Simulation summary

## 4H-SiC (P63mc), B on Si's site next to N on C's site, in its lowest form at each charge
DD-r²SCAN results
remark: not checked against measurements
V_rel (q = 0): -7.0 Å³
rate of change of formation energy with (001) in-plane biaxial tensile strain at charge 0: 304 meV/%
formation energy change per unit tensile strain under [100] uniaxial stress, defect charge 0: 121 meV/%

## corundum (alumina), O-site S paired with a vacant O site (S(O)–Vac(O)), in the most stable geometry along its diffusion pathway
DD-r²SCAN results
remark: a rival form or path lies close; not checked against measurements
V_rel (q = 0): 12.4 Å³